Task: estimate the PET-OMat, harmonic (on a structure that the potential relaxed and DFT didn't) result for orthorhombic NiMnAs [Pnma] (element: Ni).
Answer: wavenumber of the lowest-lying q = 0 optical phonon computed with an ML potential (negative for an unstable mode) 84 1/cm, highest Γ-point phonon frequency without LO-TO splitting (machine-learning potential) 295 1/cm, minimum phonon frequency over cell-doubling q-points with a machine-learned interatomic potential (negative values denote imaginary frequencies) 51 1/cm, frequency of the most unstable phonon mode with a machine-learned interatomic potential (negative, or 0 if all modes are stable) 0 1/cm, upper limit of the phonon spectrum predicted by an ML potential 296 1/cm and MLIP-predicted mean phonon wavenumber 177 1/cm

Q: What does a study of an altermagnet's splitting in HSE06 (with r2SCAN+U+rVV10's k-mesh correction) give for monoclinic vanadium(III) bromide [C2/c] (remark: from a coarse k-mesh)?
A: The HSE06-calculated average altermagnetic (AM) splitting of opposite-spin bands is 0.034 eV.

Q: What does r2SCAN+rVV10 give for Sn2Mo3O8 [P3m1]?
A: The calculated density is 5.60 g/cm^3, the energy above the convex hull of competing phases is 122 meV atom⁻¹ and the cohesive energy Ec is 5.49 eV atom⁻¹.

Q: What does HSE06 give for orthorhombic cadmium orthosilicate [Fddd]?
A: The theoretical band-gap energy is 3.25 eV.

Task: estimate the r2SCAN+U result for rhombohedral Tc2FeNaO6 [R3].
Answer: magnetic moment per atom 0.50 μ_B/atom

Q: What does r2SCAN give for orthorhombic Bi2Eu [Cmcm]?
A: The average volume per atom is 32.0 Å³/atom.

Q: What does r2SCAN give for orthorhombic PtNi4Th [Cmmm]?
A: The maximum on-site magnetic moment is 0.48 Bohr magnetons, the μ_0M_s is 0.18 T, the absolute value of the spin polarization at EF is 49 % and the energy by which FM order is favored over the best competing order is 16 meV per magnetic atom.

Task: estimate the r2SCAN result for rhombohedral Ti2Cu2NaTe4 [R3m].
Answer: maximum on-site magnetic moment 1.31 Bohr magnetons, μ_0M_s 0.16 T, absolute value of the spin polarization at EF 100 % and energy by which FM order is favored over the best competing order 2 meV per magnetic atom